First-principles data

[PBEsol + spin-orbit coupling + Landauer transport] H at the (114)[11̄0] Σ9 STGB of bcc W, interstitially segregated, 4.69 solute atoms per square nanometre (remark: the same calculation in r2SCAN missed its lab check on pure metals' clean boundaries; the functionals differ widely on the added resistance; may not be converged): impurity-induced excess boundary resistance (resistance × area) = -0.11 fΩ m², RA = 1.49 fΩ m², mean probability of electron backscattering at the interface = 54.6 %, ballistic Landauer conductance per unit area = 0.3661 ×10¹⁵ S/m²
[LAK + Landauer transport] Mo at the Σ3(112)[11̄0] symmetric tilt GB in fcc Rh, occupying Rh lattice sites, 5.65 solutes per nm² (remark: the same calculation in r2SCAN missed its lab check on pure metals' clean boundaries; the solute hardly binds there; the solute's site lies off the boundary plane; may not be converged): impurity-induced excess boundary resistance (resistance × area) = 0.167 fΩ m², RA = 0.514 fΩ m², mean probability of electron backscattering at the interface = 54.5 %, ballistic Landauer conductance per unit area = 1.061 ×10¹⁵ S/m²
[PBEsol + Landauer transport] Ru-doped Σ3 (111)[11̄0] coherent twin grain boundary of fcc Ir, occupying Ir lattice sites, 1.3 solutes per nm² (remark: the same calculation in r2SCAN missed its lab check on pure metals' clean boundaries; the solute hardly binds there; the solute's site lies off the boundary plane; may not be converged): impurity-induced excess boundary resistance (resistance × area) = 0.0035 fΩ m², RA = 0.100 fΩ m², mean probability of electron backscattering at the interface = 16.1 %, ballistic Landauer conductance per unit area = 1.607 ×10¹⁵ S/m²
[LDA + Landauer transport] Ti at the Σ17 (410)[001] symmetric tilt grain boundary in fcc Cu, substituting for Cu, 1.26 solute atoms per nm² (remark: the same calculation in r2SCAN missed its lab check on pure metals' clean boundaries; what a magnetic solute adds depends strongly on the functional; the functionals differ on the solute's moment; may not be converged; its magnetic state is unsure): impurity-induced excess boundary resistance (resistance × area) = 0.168 fΩ m², RA = 0.294 fΩ m², mean probability of electron backscattering at the interface = 25.1 %, ballistic Landauer conductance per unit area = 0.8539 ×10¹⁵ S/m²
[r2SCAN + Landauer transport] substitutional Ag on Ni sites at the Σ3 (111)[11̄0] STGB in CsCl-structured NiAl, 7.04 at/nm² of solute (remark: this method missed its lab check on pure metals' clean boundaries; may not be converged): impurity-induced excess boundary resistance (resistance × area) = 0.542 fΩ m², RA = 1.24 fΩ m², mean probability of electron backscattering at the interface = 57.3 %, ballistic Landauer conductance per unit area = 0.4612 ×10¹⁵ S/m²
[r2SCAN + Landauer transport] Si at the Σ11 (332)[11̄0] STGB in fcc Al, occupying Al lattice sites, 0.89 solutes per nm² (remark: this method missed its lab check on pure metals' clean boundaries; may not be converged): impurity-induced excess boundary resistance (resistance × area) = -0.004 fΩ m², RA = 0.363 fΩ m², mean probability of electron backscattering at the interface = 33.5 %, ballistic Landauer conductance per unit area = 0.9240 ×10¹⁵ S/m²